With PBEsol, we obtain for magnesium telluride in P6422 a mean electronic relative permittivity of 7.434. As measured, NaI (Fm-3m) has an electronic permittivity of 2.91 (NaCl type) and a refractive index of 1.85 (emission peak 415 nm). Calculations on sodium iodide in Fm-3m with PBE+D3(BJ) yield a mean electronic relative permittivity of 3.464, a long-wavelength refractive index (mean over directions) of 1.861 and a birefringence (extraordinary less ordinary index) of 0.000. With AM05, we obtain for half-Heusler ThPtSn (remark: doubtful) a mean electronic relative permittivity of 25.14 and a long-wavelength refractive index (mean over directions) of 5.013. Calculations on ordered Sn0.5Si0.5O2 in Cmmm (+1.6% biaxial strain in the (100) plane, other dimensions held) with r2SCAN+D3(BJ) yield a mean electronic relative permittivity of 3.999.